Calculations on orthorhombic NaMg2InS4 (space group #65) with DD-r2SCANH with spin-orbit coupling yield a bandgap difference (lowest direct − fundamental, DD-r2SCANH) of 0.18 eV.